First-principles data

Compound; Symmetry; Method; Result
CsLuCr₂O₈; P3̄m1, no. 164; r2SCAN; average volume per atom 19 Å³/atom
KBiHgF₆; P3̄1c, no. 163; r²SCAN + spin-orbit coupling; "spin-splitting energy ΔE (VB) 0.00 meV; valence-band spin-splitting strength αv 0.00 eV Å; magnitude of the conduction-band spin splitting 0.00 meV; conduction-band spin-splitting constant α 0.00 eV Å"
Al₂(CN₂)₃; R3̄c, no. 167; r2SCAN; "density of states effective mass for electrons 1.0 m0; Nc at 300 K 2.6e+19 per cm³; energy separation between the two lowest conduction bands 1.14 eV; hole mass 2.0 m0; valence-band density-of-states effective mass 5.8 m0; VB effective density of states at 300 K 3.5e+20 per cm³"
YHfPt₄Ga₂; P6̄m2, no. 187; r2SCAN; "shear elastic modulus 55.5 GPa; Young's modulus E 150 GPa; Poisson ratio 0.35; ρ 13.8 g cm⁻³; inverse volume compressibility 161 GPa; elastic anisotropy (universal index) 0.14"
Al₂(SeO₄)₃; Pbcn, no. 60; r2SCAN; "⟨V_Bader⟩(Al) 3.2 Å3; ⟨V_Bader⟩(Se) 7.8 Å3; ⟨V_Bader⟩(O) 15.3 Å3"
ScZn₂Al; Amm2, no. 38; r2SCAN; "⟨V_Bader⟩(Sc) 11.5 Å3; ⟨V_Bader⟩(Zn) 18.5 Å3; ⟨V_Bader⟩(Al) 17.2 Å3"
Cs3RuF6; C2/m; r2SCAN; "fully spin-polarised energy range at the top of the valence band 0.43 eV; fully spin-polarised energy range at the bottom of the conduction band 1.53 eV"
SrCuPuSe₃; Cmcm, no. 63; r²SCAN+rVV10; "density of states effective mass for electrons 6.2 m0; Nc at 300 K 3.9e+20 per cm³; energy separation to the next conduction band of the same spin 0.00 eV; separation between Ec↑ and Ec↓ 0.70 eV; hole mass 0.95 m0; valence-band density-of-states effective mass 0.78 m0"
Y5Sn3Ge; P63/mcm; r2SCAN; "imaginary part of the dielectric constant due to interband transitions at 0.5 eV 52; imaginary part of the dielectric constant due to interband transitions at 0.75 eV 34; imaginary part of the dielectric constant due to interband transitions at 1 eV 26; imaginary part of the dielectric constant due to interband transitions at 1.25 eV 18; imaginary part of the dielectric constant due to interband transitions at 1.5 eV 15; imaginary part of the dielectric constant due to interband transitions at 2 eV 20"
SrNiCu₂; R3̄m, no. 166; r2SCAN; "⟨q_Bader⟩(Sr) 1.35 e; ⟨q_Bader⟩(Ni) -0.48 e; ⟨q_Bader⟩(Cu) -0.44 e"
Sc₃Ir₄In; R3̄m, no. 166; r2SCAN; "L* 76; a* coordinate in CIELAB color space 4; CIE b* 14; chroma in the CIE L*a*b* colour space 14"
Bi₂TaO₅F; Pca2₁, no. 29; r2SCAN; ρ 9.47 g cm⁻³
CsK₆O₂; P3̄1m, no. 162; HSE06; calculated band gap 0.0 eV
LaZnGeBr; R3̄m, no. 166; r²SCAN+rVV10; "4s-projected electron count per Ge site in the occupied bands 1.5; occupied Ge 4s band center relative to the valence band maximum -8.09 eV; 4p-projected electron count per Ge site in the occupied bands 3.6; occupied Ge 4p band center relative to the valence band maximum -1.87 eV; 4p-projected electron count per Br site in the occupied bands 5.3; occupied Br 4p band center relative to the valence band maximum -4.23 eV"
MoCr₃; Fm3̄m, no. 225; r2SCAN; m(Mo) -0.97 Bohr magnetons
MgIn₂O₄; Imma, no. 74; r2SCAN; "elastic constant C11 237 GPa; elastic constant C12 86.1 GPa; elastic constant C13 130 GPa; elastic constant C22 265 GPa; elastic constant C23 135 GPa; elastic constant C33 202 GPa"